Simulation summary

Formula, Space group, Case, Functional, Result
MnSbO2I, "P2_1/m, monoclinic", fixed CdSbO2I cell, GGA-PBEsol, lowest ω_opt(Γ) (< 0 if imaginary) 38.32 1/cm
Al2CaTe4, "I422, tetragonal", -, PBEsol+D3(BJ), lowest ω_opt(Γ) (< 0 if imaginary) 40.98 1/cm
NiAs-type SnPt, -, biaxially strained by -1.5% in the (0001) plane, PET-OMat-S (machine-learned potential), lowest ω_opt(Γ) (< 0 if imaginary) 84.57 1/cm
Sc2Sr3O5Te, "P4/mmm, tetragonal", -, N12, lowest ω_opt(Γ) (< 0 if imaginary) -36.13 1/cm; mean electronic dielectric constant ε∞ 5.229; mean long-wavelength refractive index 2.287; extraordinary minus ordinary refractive index -0.046